Simulation summary

HSE run on diamond cubic Si [Fd-3m], interstitial Hf, charge +1, spin 3/2, about Td symmetry, nucleus: Si with 4 Si at 2.34 to 2.46 Å and 1 Hf at 2.80 Å, 2.8 Å from the atom with the most spin, mean of 6 alike (remark: the isotropic part lacks core polarization) finished: ²⁹Si A-tensor principal component of least magnitude = 3.84 MHz, ²⁹Si A-tensor principal component of second-largest magnitude = 3.91 MHz, largest-magnitude principal value of the ²⁹Si hyperfine tensor = -8.27 MHz